Simulation summary

formula  space group  functional  result
SrMg2Pt  Cmcm  r²SCAN  free-carrier plasma frequency 4.3 eV; square root of the mean-square Fermi velocity 0.52 ×10⁶ m/s; spin-summed Fermi-level DOS 0.63 per eV per atom; dimensionless electron–phonon coupling (EPC) strength λ 0.38; electron-phonon coupling parameter for transport 0.35; median phonon energy weighted by α_tr²F(ω)/ω 11 meV
MgAgAu2  I4/mmm  r²SCAN  free-carrier plasma frequency 8.6 eV; square root of the mean-square Fermi velocity 1.36 ×10⁶ m/s; logarithmic moment ω_ln of the Eliashberg function 9.5 meV; α²F(ω)/ω-weighted RMS phonon energy 13 meV; λ⟨(ħω)²⟩ 48 meV²; phonon energy at which the cumulative electron-phonon coupling λ(ω) reaches half its total 8.5 meV